Task: estimate the PBEsol result for the (100) facet of iridium tetrafluoride (IrF4) (Fdd2, no. 43) (9.4-Å-thick slab).
Answer: E_vac − E_CBM 7.04 eV